First-principles data

| crystal | space group | case | functional | magnetic moment per atom [μ_B/atom] | experimental value |
|---|---|---|---|---|---|
| HfIrNiPt | Pmmm | - | HSE06 | 0.21 | - |
| pyrochlore Lu2V2O7 | Fd-3m | +1.2% uniaxial strain along [110] | r2SCAN | 0.18 | unstrained Lu2V2O7 (pyrochlore, Fd-3m): saturation moment per atom 0.169 μB (4.2 K) |